{"compound": "tetragonal Pt4Cu5(100)", "space_group": "No. 139", "system": "3.9 Å film", "method": "GGA-PBEsol", "electron work function [eV]": 5.00}
{"compound": "hexagonal CsH", "space_group": "No. 187", "system": "neutral Li interstitial, 36-atom cell, Cs-rich", "method": "DFT-LDA", "remark": "doubtful: it includes the strain energy of another functional's geometry", "E_form [eV]": 0.56}
{"compound": "SrAu2Ga2", "space_group": "Cmme", "system": "Al substituting for Ga (5-fold site), 1 in 12", "method": "r²SCAN", "substitution energy E_sub [eV]": -0.18}
{"compound": "GdDyV2O8", "space_group": "I-4m2", "method": "GGA-PBEsol", "heat of formation [eV per atom]": -3.03}
{"compound": "monoclinic Ba2Cu2SSe2", "space_group": "No. 12", "system": "Ni dopant on a Cu site, 1 in 8", "method": "r2SCAN+rVV10", "calculated largest gap near E_F [eV]": 0.416, "calculated HOMO-LUMO gap [eV]": 0.416}
{"compound": "Ruddlesden–Popper Sr3Ti2O7", "space_group": "I4/mmm", "system": "Mo substituting for Sr (12-fold site), 8.33% Mo", "method": "HSE", "calculated largest gap near E_F [eV]": 2.108, "calculated HOMO-LUMO gap [eV]": 1.122, "net spin magnetization integrated over the cell [μB]": 4, "observed": "undoped Sr3Ti2O7 (layered perovskite, I4/mmm): band gap 3.2 eV"}
{"compound": "KAlSeS", "space_group": "C2", "method": "PBEsol+D3(BJ)", "heat of formation [eV per atom]": -1.29}
{"compound": "trigonal InAlPSb(11-20)", "space_group": "No. 156", "system": "10.6 Å film", "method": "HSE", "IP [eV]": 5.13}
{"compound": "monoclinic Hf2RuSi2", "space_group": "No. 12", "system": "neutral Hf-site vacancy (15-fold site), 30-atom cell", "method": "r²SCAN", "average nearest-neighbor outward relaxation at the defect site [Å]": -0.006, "maximum host-atom displacement [Å]": 0.184}
{"compound": "tetragonal ScHf2Pt2", "space_group": "No. 127", "system": "neutral Pt-site vacancy, 30-atom cell", "method": "HISS", "near-Fermi-level density of states (DOS, window half-width ≈ 0.4 eV) [states/eV per atom]": 0.713}
{"compound": "orthorhombic BiGaO3(100)", "space_group": "No. 62", "system": "8.4 Å film", "method": "DFT-LDA", "remark": "doubtful: it includes the strain energy of another functional's geometry", "E_surf [J/m2]": 1.21}
{"compound": "orthorhombic SrV3O7", "space_group": "No. 59", "system": "Cl dopant on an O site (2-fold site), 7.14% Cl", "method": "r2SCAN+rVV10", "remark": "doubtful: it relaxed to a cell whose proportions differ from the given one's by over 8%", "net spin magnetization integrated over the cell [μB]": 7, "largest atomic spin magnetic moment [μB]": 1.603}